Computed values

We ran r²SCAN on Y2Ir2Cd (Immm) and found that its magnetization M is 0.00 μB/atom.

When ThCl4 (I41/amd) is calculated with r²SCAN+rVV10, the magnetization M is 0.00 μB/atom.

We ran r²SCAN+rVV10 on Ba11Te9F4 (R-3m) and found that its magnetization M is 0.00 μB/atom.

When Cs2Ru3Rh3P5 (Imm2) is calculated with r²SCAN+rVV10, the magnetization M is 0.00 μB/atom.

We ran r²SCAN on V7W3Si6 (P-62m) and found that its magnetization M is 0.00 μB/atom.

We ran r²SCAN on alpha-Ti (P63/mmc) and found that its magnetization M is 0.00 μB/atom.

When ZrSnBr6 (R-3) is calculated with r²SCAN+rVV10, the magnetization M is 0.00 μB/atom.

When NaTi2S4 (R3m) is calculated with vdW-DF-cx, the magnetization M is 0.00 μB/atom.

We ran r²SCAN+rVV10 on L12 La3In (Pm-3m) (remark: the magnetic order is undecided) and found that its magnetization M is 0.17 μB/atom.

We ran rev-vdW-DF2 on Li2PbZn3Cl12 (P2/m) and found that its magnetization M is 0.00 μB/atom.

When Ni2GaSb2 (P-3m1) is calculated with r²SCAN, the magnetization M is 0.00 μB/atom.

We ran r²SCAN+rVV10 on TlYTe2 (P-3m1) and found that its magnetization M is 0.00 μB/atom.